DFT results

| formula | symmetry | case | functional | remark | result |
|---|---|---|---|---|---|
| tetragonal BaTiO3 | P4mm | Co on Ti's site, in the growth that favours it most, with chemical potentials relative to the elements of -1.57 eV for Co and -8.32 eV for Ti | r²SCAN with HSE06 band edges | the perfect host is probably unstable at 0 K; not checked against measurements | ΔE_f(q = +3) with the Fermi energy at the VBM -0.64 eV; ΔE_f(q = +2) with the Fermi energy at the VBM -0.37 eV; ΔE_f(q = +1) with the Fermi energy at the VBM 0.28 eV; ΔE_f(q = 0) with the Fermi energy at the VBM 1.25 eV; ΔE_f(q = -1) with the Fermi energy at the VBM 2.25 eV; ΔE_f(q = -2) with the Fermi energy at the VBM 3.89 eV |
| 4H-silicon carbide | P63mc | K replacing C (K_C), at the 2b Wyckoff position, CN = 4 (Si), d_avg = 1.88 Å, growth conditions most favourable for incorporation, Δμ(K) = -0.28 eV, Δμ(C) = -0.59 eV, zero = pure element | r²SCAN with HSE06 band edges | a lower state may be missing; an unsure finite-size correction; not converged with the cell's size; not checked against measurements | ΔE_f(q = +5) with the Fermi energy at the VBM 5.65 eV |
| In3AlAs4 | P-43m | interstitial P, an ordered alloy, in the growth that favours it most, with chemical potentials relative to the elements of -0.24 eV for P | r²SCAN+rVV10 with HSE06 band edges | a lower state may be missing; not checked against measurements | ΔE_f(q = +3) with the Fermi energy at the VBM 2.40 eV; ΔE_f(q = +2) with the Fermi energy at the VBM 2.39 eV; ΔE_f(q = +1) with the Fermi energy at the VBM 2.23 eV; ΔE_f(q = 0) with the Fermi energy at the VBM 2.95 eV; ΔE_f(q = -1) with the Fermi energy at the VBM 4.02 eV; defect formation energy at mid-gap 2.75 eV |
| ordered Ga0.125Al0.875N | Cm | Ni interstitial (Ni_i), ordered alloy, at the chemical-potential limit that minimizes the defect formation energy, μ_Ni = -0.66 eV referenced to the element | r²SCAN with HSE06 band edges | a lower state may be missing; not checked against measurements | ΔE_f(q = +2) with the Fermi energy at the VBM 1.36 eV; ΔE_f(q = +1) with the Fermi energy at the VBM 3.22 eV; ΔE_f(q = 0) with the Fermi energy at the VBM 5.78 eV; ΔE_f(q = -1) with the Fermi energy at the VBM 10.85 eV; ΔE_f(q = -2) with the Fermi energy at the VBM 15.96 eV; defect formation energy at mid-gap 5.78 eV |